First-principles data

Formula	Symmetry	Case	Theory	Result
tantalum vanadium carbide (Ta4VC5)	Immm, no. 71	(010) face, 8.8 Å thick film	PBEsol	mean distance to the nearest neighbour 2.098 Å; distance between the film's outermost nuclei 6.748 Å; shortest distance between two atoms 1.963 Å
(110)-oriented B2 FeCo surface	-	11.9 Å thick film	PBEsol	mean distance to the nearest neighbour 2.390 Å; distance between the film's outermost nuclei 9.957 Å; shortest distance between two atoms 2.324 Å
(11-20)-oriented ordered Sc0.75In0.25N surface	R-3m, no. 166	6.4 Å thick film	PBEsol	mean distance to the nearest neighbour 2.084 Å; distance between the film's outermost nuclei 4.809 Å; shortest distance between two atoms 2.044 Å
(10-11)-oriented rhombohedral Al4C3 surface	R-3m, no. 166	11.5 Å thick film	PBE	mean distance to the nearest neighbour 1.963 Å; distance between the film's outermost nuclei 9.937 Å; shortest distance between two atoms 1.892 Å
(100)-oriented YNi2B2C surface	I4/mmm, no. 139	5.3 Å thick film	PBEsol	mean distance to the nearest neighbour 1.821 Å; distance between the film's outermost nuclei 3.706 Å; shortest distance between two atoms 1.451 Å
(100)-oriented ordered Ga0.8Al0.2As surface	Imm2, no. 44	6.0 Å thick film	r2SCAN	mean distance to the nearest neighbour 2.439 Å; distance between the film's outermost nuclei 4.477 Å; shortest distance between two atoms 2.424 Å
zirconium nickel silicide (ZrNiSi2)	Pmn21, no. 31	(100) face, 3.8 Å thick film	PBEsol	mean distance to the nearest neighbour 2.401 Å; distance between the film's outermost nuclei 2.284 Å; shortest distance between two atoms 2.281 Å
(001)-oriented epsilon-FeSi-type NiSi surface	-	9.0 Å thick film	PBE	mean distance to the nearest neighbour 2.333 Å; distance between the film's outermost nuclei 7.716 Å; shortest distance between two atoms 2.281 Å
Li2AuP	P63/mmc	(0001) surface, 11.7 Å film	PBE	mean distance to the nearest neighbour 2.525 Å; distance between the film's outermost nuclei 10.20 Å; shortest distance between two atoms 2.479 Å
(110)-oriented WGeSi surface	I4mm, no. 107	9.3 Å thick film	PBE	mean distance to the nearest neighbour 2.560 Å; distance between the film's outermost nuclei 7.393 Å; shortest distance between two atoms 2.508 Å
(010)-oriented W3GeSi5 surface	Imm2, no. 44	19.5 Å thick film	PBE	mean distance to the nearest neighbour 2.596 Å; distance between the film's outermost nuclei 17.96 Å; shortest distance between two atoms 2.529 Å
molybdenum silicide (MoSi2)	-	thin (001)-oriented layer, thickness ≈ 8 Å, Ge substituted for the outermost Si	LDA	mean distance to the nearest neighbour 2.579 Å; height between the outermost atoms 6.566 Å; distance from a replaced site to the nearest atom of the rest of the film 2.628 Å
palladium cobalt nickel oxide (Pd2Co3NiO6)	C2/m, no. 12	(100) face, 14.2 Å thick film	PBE	mean distance to the nearest neighbour 1.893 Å; distance between the film's outermost nuclei 12.88 Å; shortest distance between two atoms 1.839 Å
(10-10)-oriented wurtzite AlAs surface	P63mc, no. 186	10.4 Å thick film	r2SCAN	mean distance to the nearest neighbour 2.414 Å; distance between the film's outermost nuclei 8.560 Å; shortest distance between two atoms 2.346 Å
nickel aluminum antimonide (Ni2AlSb)	Pmm2, no. 25	(110) face, 9.6 Å thick film	PBE	mean distance to the nearest neighbour 2.437 Å; distance between the film's outermost nuclei 7.826 Å; shortest distance between two atoms 2.354 Å
TiGeO4	Cmmm	(010) surface, 16.3 Å film	PBE	mean distance to the nearest neighbour 1.896 Å; distance between the film's outermost nuclei 15.63 Å; shortest distance between two atoms 1.818 Å
ordered TaAs0.5P0.5	-	thin (010)-oriented layer, approximately 8 Å in thickness, {100}-oriented in the parent tetragonal frame, antimony in place of the outermost arsenic	LDA	mean distance to the nearest neighbour 2.526 Å; height between the outermost atoms 7.717 Å; distance from a replaced site to the nearest atom of the rest of the film 2.899 Å
Bi2PCl2I	Pmn21, no. 31	2D sheet, 2L	PBE+D3(BJ)	mean distance to the nearest neighbour 2.745 Å; height between the outermost atoms 19.43 Å; mean spacing of the layers 10.96 Å
(11-20)-oriented intermetallic CoPd surface	R-3m, no. 166	8.0 Å thick film	PBE	mean distance to the nearest neighbour 2.511 Å; distance between the film's outermost nuclei 6.851 Å; shortest distance between two atoms 2.389 Å
NaSbSSe	R3m	(11-20) surface, 10.2 Å film	PBE	mean distance to the nearest neighbour 2.626 Å; distance between the film's outermost nuclei 8.197 Å; shortest distance between two atoms 2.428 Å
(100)-oriented orthorhombic MgSiN2 surface	Pna21, no. 33	10.6 Å thick film	PBE	mean distance to the nearest neighbour 1.789 Å; distance between the film's outermost nuclei 9.056 Å; shortest distance between two atoms 1.650 Å
tin oxide (SnO)	Pmn21, no. 31	2D sheet, 4L	PBE+D3(BJ)	mean distance to the nearest neighbour 2.153 Å; height between the outermost atoms 19.96 Å; mean spacing of the layers 5.758 Å
(11-20)-oriented LiCrPBr surface	P3m1, no. 156	7.0 Å thick film	PBEsol	mean distance to the nearest neighbour 2.343 Å; distance between the film's outermost nuclei 6.566 Å; shortest distance between two atoms 2.170 Å
HfC	-	(001) film, about 12 Å thick, with Ti for the outermost Hf	PBEsol	mean distance to the nearest neighbour 2.188 Å; height between the outermost atoms 9.078 Å; distance from a replaced site to the nearest atom of the rest of the film 2.074 Å